Computed values

Within r2SCAN, a neutral Mg vacancy (site 1 of 3) in Mg3TaIr4 in P4/mmm (32-atom cell, from the pure elements) is found to have an energy of formation of 3.9 eV.
A neutral P vacancy in Ba₂ScP₂ in C2/c, No. 15 (30-atom supercell, elemental reference states) was studied in r2SCAN, where its energy of formation equals 4.4 eV.